WTiSn2Se8 [C2/m] by HSE (remark: doubtful: the average over energy may be far from the value at the Fermi level itself, and can even change the other way) => D(E) averaged from about 0.4 eV below to about 0.4 eV above E<sub>F</sub> 0.344 states/eV per atom
hexagonal CdMgSe<sub>3</sub>Zn [P6<sub>3</sub>mc, No. 186], P = 3 GPa by SCAN0 => calculated band-gap energy 3.2 eV
monoclinic C<sub>5</sub>H<sub>5</sub>ClIN [P2<sub>1</sub>/m, No. 11], -1.5% [001] uniaxial strain by r2SCAN-L => calculated minimum direct band gap 2.131 eV
tetragonal O<sub>4</sub>SnV [I4<sub>1</sub>md, No. 109], 90° spiral magnetic order by DFT-LDA => magnetic moment 0.0 Bohr magnetons per atom